First-principles data

NaLaAu2As2 (Pnnm, No. 58) by r2SCAN+rVV10 -> shear modulus 35 GPa, Young's modulus 91 GPa
Na3Cu3O4 (C2/m, No. 12) by r2SCAN+U -> gain of a spin spiral over the lowest collinear order 1.6 meV per magnetic atom, period of the spin spiral 15 Å, angle from collinear of the spiral's nearest spins that turn 69 °, twist of the spin spiral 238 ° per nm
Pd3SnO5 (P2/m) by PET-MAD, harmonic, on a structure that the potential relaxed and DFT didn't -> lowest optical phonon at Γ (negative if imaginary) by a learned potential 13 cm⁻¹, highest phonon at Γ without the LO shift by a learned potential 848 cm⁻¹, lowest phonon among the waves that double the cell (negative if imaginary) by a learned potential 6 cm⁻¹, most imaginary phonon (negative, or 0 if there is none) by a learned potential 0 cm⁻¹, top of the phonon spectrum by a learned potential 865 cm⁻¹, mean phonon frequency by a learned potential 356 cm⁻¹
defect chalcopyrite ZnGa2Te4 (I-4) by r2SCAN+rVV10 -> computed least direct gap 1.58 eV; vs expt.: band gap 1.35 eV (defect chalcopyrite, 298 K, structure assignment uncertain)
Bi2Se3 (R-3c, No. 167) by r2SCAN+rVV10 -> shear modulus 11 GPa, Young's modulus 30 GPa; vs expt.: Bi2Se3 (R-3m): Young's modulus 110.2 GPa (Se-deficient, Bi-rich, c-axis-oriented film on InP(111), nanoindentation)
Ba7Ir6O19 (C2/m) by HSE -> computed band gap 1.09 eV
KIrSi (P4/nmm, No. 129) by r2SCAN+rVV10 -> volume 23.1 Å³ per atom
MnZn2P2 (P-4m2, No. 115) by r2SCAN+rVV10 -> formation energy -0.36 eV per atom
Ag2CuF6 (P21/c, No. 14) by HSE -> mean altermagnetic splitting in HSE06 0.054 eV
Gd2IrO5 (P42/m) by r²SCAN -> volume 13.9 Å³ per atom
ordered Sr0.2Ca0.8O (I4/m, No. 87) by r²SCAN -> bulk modulus 111 GPa
ZrRh4Ir (P4/mmm, No. 123), (111) facet by r²SCAN -> surface energy 2.55 J/m²
Magnéli phase Ti6O11 by r2SCAN+U -> bulk modulus 192 GPa
Ga5TiO4 (P-1, No. 2) by r²SCAN -> volume 15.1 Å³ per atom
Ti3Ni4Bi4 (I-42m, No. 121) by HSE -> computed band gap 0.65 eV
SrZnS2 (Pca21, No. 29) by r²SCAN -> computed band gap 1.72 eV